First-principles data

With DFT-HSE06, we obtain for a pair made of hafnium-site titanium and hafnium-site zirconium in ferroelectric orthorhombic HfO2 (charge -2, spin 1, about C1 symmetry, nucleus: Hf with 7 O at 2.06 to 2.28 Å, 3.51 Å from the atom with the most spin) (remark: hardly checked against measurements for such a metal; the electron may be partly the host's own; the isotropic part lacks core polarization) an isotropic hyperfine coupling constant of ¹⁷⁷Hf of 2.81 MHz and a ¹⁷⁷Hf dipolar HFC A_dip (A∥ = A_iso + 2A_dip) of 0.13 MHz.

Calculations on an intact Si–O bond near the interface between SiO2 and 4H-SiC(11-20) (0.2 Å into the 4H-SiC from interface 1, total charge 0, reaction: Si-O + H2O → Si-OH + H-O) with HISS (remark: one path at one site in one model; may include a change elsewhere in the stack; not checked against measurements) yield an initial-state energy relative to the isolated neutral site and gas-phase H2O of -0.14 eV and an ETS − E(site⁰) − E(H2O, gas) of 3.33 eV.

With transition-state theory on rev-vdW-DF2//r²SCAN+rVV10, we obtain for the reaction O-WCl4* + H2O → O-WCl3(OH)* + HCl (co-reactant's ligand exchange; following O-H* + WCl5 → O-WCl4* + HCl; the grafted W is bonded to one O and one OH of the surface) on OH-terminated amorphous InGaZnO4 (6.9 OH/nm²) (periodic surface cell, 1.16 nm²) (remark: r2SCAN+rVV10 missed its lab check on barriers; a higher saddle may lie on the way; a lower path may exist; one patch of a glass that a learned potential made; the barrier may be largely the molecule's release from another site; the reference surface relaxed to a lower form; the starting fragment isn't quite the equation's) a common logarithm of the barrier-crossing frequency per free site, in s⁻¹, from the gas at 1 Torr and 200 °C of -2.1, a common logarithm of the barrier-crossing frequency per free site, in s⁻¹, from the gas at 1 Torr and 300 °C of -1.6, a common logarithm of the barrier-crossing frequency per free site, in s⁻¹, from the gas at 1 Torr and 400 °C of -1.2, a log10 k (s⁻¹) for barrier crossing from the adsorbed state, 100 °C of -3.3, a log10 k (s⁻¹) for barrier crossing from the adsorbed state, 200 °C of 0.0 and a log10 k (s⁻¹) for barrier crossing from the adsorbed state, 300 °C of 2.2.

Calculations on an O atom (bonded to 2 Ga and 1 Zn; 3.97 Å from the defect) at an O vacancy (charge +2; the missing O was bonded to 2 Ga and 2 Zn; nearest metals Ga at 2.1 Å, Ga at 2.3 Å, Zn at 2.4 Å, Zn at 2.7 Å and Ga at 3.6 Å) in a-Ga-Zn-O (cation ratio Ga:Zn = 2:1) with DFT-r2SCAN (remark: not checked against measurements; a learned potential made the glass; without the cell's charged background, about 0.2 eV higher per unit of positive charge; with the core hole its sign may differ) yield an initial-state ΔBE(O 1s) vs. the O mean in the defect-free film of -0.18 eV and an initial-state ΔBE(O 1s) vs. the same atom without the defect of 0.86 eV.

Calculations on hydroxylated monoclinic ZrO2(001), with 7.5 bridging OH per nm², after replacing 3.7 OH per nm² by Br (1.07 nm² cell) with r²SCAN+rVV10 (remark: from a provisional projection) yield a ⟨ICOHP⟩ of Br–Zr bonds, added Br bound to 1 Zr of -3.06 eV and an ICOBI-derived mean bond order of Br–Zr bonds formed by added Br having 1 Zr in the first coordination shell of 0.58.

Calculations on an O atom (bonded to 3 In and 1 Zn; to 4 In and 1 Zn without the defect; 3.62 Å from the defect) at an O vacancy holding one H (charge -1; as H on metal; the missing O was bonded to 4 In; nearest metals In at 1.9 Å, In at 2.0 Å, In at 2.3 Å, In at 2.9 Å and Zn at 3.7 Å) in a-In-Zn-O (cation ratio In:Zn = 5:1) with DFT-r2SCAN (remark: not checked against measurements; a learned potential made the glass; it may ionize in a larger cell; metals trap two of the electrons, and in HSE06 such forms are almost never as stable as charge +1; without the cell's charged background, about 0.2 eV higher per unit of positive charge; with the core hole its sign may differ) yield an initial-state ΔBE(O 1s) vs. the O mean in the defect-free film of -0.47 eV and an initial-state ΔBE(O 1s) vs. the same atom without the defect of -0.30 eV.

Calculations on a single O adatom on bare W-terminated WC(0001) with transition-state theory on RPBE with r²SCAN+rVV10's prefactor (remark: the same calculation in r2SCAN+rVV10 missed its lab check on barriers) yield a single-path hopping rate in the most favorable direction at 25 °C of 0.0019 s⁻¹, a single-path hopping rate in the most favorable direction at 100 °C of 2.8 s⁻¹, a single-path hopping rate in the most favorable direction at 250 °C of 12000 s⁻¹ and a single-path hopping rate in the most favorable direction at 400 °C of 1.2e+06 s⁻¹.

Calculations on a Ga atom (neighbours O at 1.89, 1.91, 1.93, 1.99 and 2.09 Å; nearest metal Ga at 2.94 Å; 4.52 Å from the defect) at an O vacancy holding one H (charge 0; as H on metal; the missing O was bonded to 3 Ga; nearest metals Ga at 1.8 Å, Ga at 2.1 Å, Ga at 2.1 Å, In at 3.2 Å and Ga at 3.4 Å) in a-In-Ga-O (cation ratio In:Ga = 1:5) with LAK on r²SCAN geometries (remark: not checked against measurements; a learned potential made the glass; it may ionize in a larger cell; the isotropic part lacks core polarization; this form is never the stable one in HSE06) yield an A_iso(⁶⁹Ga) of 126 MHz, a smallest-magnitude principal value of the ⁶⁹Ga hyperfine tensor of 123 MHz, a principal ⁶⁹Ga HFCC (middle in magnitude) of 123 MHz and a principal ⁶⁹Ga hyperfine coupling constant of largest magnitude of 134 MHz.

With binary-encounter-Bethe (BEB) theory on G0W0 levels//ωB97X-D3(BJ), we obtain for gaseous HfCl2(NH3) (name: amminedichlorohafnium) (remark: not checked against measurements; spin-contaminated) a total electron impact ionisation cross-section at 8 eV of 0.815 Å², a total electron impact ionisation cross-section at 10 eV of 1.71 Å², a total electron impact ionisation cross-section at 12 eV of 2.60 Å², a total electron impact ionisation cross-section at 15 eV of 5.20 Å², a total electron impact ionisation cross-section at 20 eV of 8.83 Å² and a total electron impact ionisation cross-section at 30 eV of 13.3 Å².

With DFT-HSE06, we obtain for a Zn atom (bonded to 4 O at 1.94 to 2.22 Å and 1 Cl at 2.43 Å; bonded to the added Cl; 0.2 Å into the amorphous InGaZnO4 from the interface) at an O vacancy with added Cl (charge +1; 2.5 Å into the amorphous InGaZnO4 from the interface) in a stack of amorphous InGaZnO4 capped with amorphous SiO2 (remark: one small model of the interface; includes a wider rearrangement of the stack) a q_Zn (IAO, ground state) of 1.53 e.

With r²SCAN on r²SCAN+rVV10 geometries, we obtain for a C atom (in C9H24HfN3; bonded to 3 H and C; one of 3 alike) of reacted Hf(NEtMe)4 (split into C9H24HfN3 (on Al and N) and C3H8N (on Al)) on pristine AlN (10-10) facet (surface concentration Γ = 0.59 nm⁻²) (remark: other products may be lower) a ground-state QTAIM charge of C of -0.03 e, an atoms-in-molecules (AIM) charge on C with the core vacancy present and its charge counted of -1.14 e, an extra electrons in the adsorbate's Bader volumes with the core hole relative to the ground state (overestimate of charge transfer) of 0.16 and an initial-state C 1s CLS range over like atoms (max − min) of 0.62 eV.

With DFT-r2SCAN, we obtain for polar orthorhombic (Pca21) HfO2 with Y on 12.5% of the cation sites and compensating vacancies on 3.12% of the O sites (one Hf28Y4O62 quasi-random supercell as a single-domain (001) film, equibiaxial strain of -2%, Voigt axes set with 1 on the long axis and 3 on the polarization vector counted from the fluorite structure) (remark: not checked against measurements) a piezoelectric tensor component e33 of -0.15 C/m², a piezoelectric tensor component e31 of 0.22 C/m², a piezoelectric tensor component e32 of -1.17 C/m², a piezoelectric tensor component e15 of 0.39 C/m² and a piezoelectric tensor component e24 of 0.79 C/m².

With DFT-r2SCAN, we obtain for MoP (P-6m2) (structure type WC, tensile axis ∥ [0001], other σij = 0) (remark: this method missed its lab check; in r2SCAN an instability sets in before the peak) an ideal tensile strength (first maximum of the true stress) of 51.6 GPa and a normalised ideal strength σid/E of 0.124.

With rev-vdW-DF2, we obtain for the reaction AlH(N(CH3)2)2* → Al(N(CH3)2)2* + H* on Al/Ru-terminated RuAl(110) a transition-state Al–H bond length for the bond being broken of 2.48 Å, a transition-state imaginary-mode wavenumber with immobile slab atoms, sign dropped of 438 cm^-1, a net atomic Bader charges summed over the adsorbate in the transition state of 0.39 e and a ZPE correction to Ea,fwd of -0.05 eV.

Calculations on a 3-layer stack of α-In2Se3-type In2S3 (fourfold side up) in AcBbA BaCcB CbAaC stacking (atomic planes listed from the bottom, A/B/C for anions and a/b/c for cations) with rev-vdW-DF2 (remark: not checked against measurements; rough, as the gap is nearly or fully closed) yield a potential step (top vacuum minus bottom vacuum) of 2777.4 mV and a vertical electric polarisation P_2D (upwards taken as positive) of 24.592 pC/m.

Calculations on an additional scandium atom in the amorphous La2O3 matrix (total charge +3, sample mean over the set of cells) with DFT-r2SCAN (remark: not checked against measurements; a learned potential made the glass; a saddle is unconfirmed; a lower path may be missing; the glass settles at the lowest site, which raises the barrier) yield a barrier to diffuse 10 Å from its lowest-energy site of 8.69 eV.

With r²SCAN ΔSCF, we obtain for an O atom (neighbours Ga at 1.82 Å (which has 4 O), Ga at 1.94 Å (5 O), Ga at 1.96 Å (5 O); 2.17 Å from the defect) at an O vacancy (charge +2; the missing O was bonded to 2 In and 1 Ga; nearest metals Ga at 2.1 Å, In at 2.2 Å, In at 2.4 Å, Ga at 2.9 Å and Ga at 3.4 Å) in amorphous In-Ga oxide (In:Ga = 1:2) (remark: not checked against measurements; a learned potential made the glass; without the cell's charged background, about 0.2 eV higher per unit of positive charge) an oxygen 1s core-level binding energy minus its mean value in the film without defects of 0.30 eV.

Calculations on lead-doped Si3Ge (P-4m2) containing 7.5×10²⁰ cm⁻³ of substitutional Pb_Ge (6.25% of that sublattice) (non-SOC calculation, ordered alloy host at its undoped r2SCAN lattice constants, periodic neutral impurity array) with DFT-r2SCAN (remark: the same calculation in HSE06 missed its lab check) yield a calculated energy gap change due to doping, between the band edges of host character of -0.095 eV.

With DFT-HSE06, we obtain for a pair made of silicon-site scandium and a carbon self-interstitial in 4H-SiC (4H polytype, charge 0, spin 1/2, on the quasi-cubic site of Si, about Cs symmetry, nucleus: Si with 4 C at 1.75 to 1.86 Å, 2.82 Å from the atom with the most spin) (remark: the isotropic part lacks core polarization) a Fermi-contact hyperfine coupling a for silicon-29 of -83.5 MHz and an anisotropic part b of the silicon-29 hyperfine interaction (where A∥ = a + 2b) of -12.6 MHz.

Calculations on solute Zr atoms in HfC (Fm-3m) (chemical potentials bounded by the elemental phases or spontaneous vacancy formation, competing compounds not considered) with optB86b-vdW on r²SCAN geometries (remark: the same calculation in r2SCAN missed its lab check; this route is in doubt) yield an equilibrium Ea for Hf-vacancy-assisted diffusion from the ground-state site, Hf-rich of 13.12 eV and an equilibrium activation energy Q for diffusion via Hf vacancies in the C-rich limit, measured from its lowest-energy site of 11.70 eV.

With DD-PBE0 + transition-state theory with r²SCAN prefactors, we obtain for H_i defect in amorphous In-Ga-Zn oxide, cation ratio In:Ga:Zn = 2:1:2 (realization no. 2 of the 161-atom cell) (remark: a learned potential made the glass; the activation energy is too high, to judge by measurements) a log10 of the diffusion prefactor in cm²/s (charge +1, 100 to 400 °C) of -0.5.

With RPBE ΔSCF on r²SCAN+rVV10 geometries, we obtain for an O atom (in O2; bonded to O, and to 2 Pd of the surface) of reacted O3 (split into O2 (on Pd) and O (on Pd)) on bare Pd(111) surface (surface concentration Γ = 0.95 nm⁻²) (remark: other products may be lower) an O 1s binding energy (referenced to the Fermi level, calibrated to one measured line) of 531.18 eV.

Calculations on the reaction OH* → O* + H* (ligand's decomposition on a metal; following H2O → OH* + H) on pristine W(110) surface (periodic surface cell, 1.13 nm²) with r²SCAN+rVV10 yield a qB(reacting O, TS) of -1.17 e and a qB(reacting H, TS) of 0.30 e.

Calculations on an O atom (neighbours Ga at 1.89 Å (which has 3 O), Zn at 1.98 Å (4 O), In at 2.09 Å (5 O); 2.6 Å from the defect) at an O vacancy (charge 0; the missing O was bonded to 2 In and 1 Ga; nearest metals Ga at 1.6 Å, In at 1.7 Å, In at 2.2 Å, Zn at 3.8 Å and In at 3.9 Å) in amorphous 2:1:1 indium-gallium-zinc oxide (1 eV broadening applied, energy calibrant: measured ZnO peak) with r²SCAN with half a core hole (remark: not checked against measurements; a learned potential made the glass) yield a σ_peak (O K-edge absorption, 1st of 4 peaks) of 0.67 Mb, an oxygen K-edge photoabsorption cross section at peak 2 of 4 of 0.83 Mb, an O K-edge XANES peak cross-section (peak 3 of 4) of 1.12 Mb and a maximum cross-section of the 4th of 4 peaks in the O K-edge absorption spectrum of 0.58 Mb.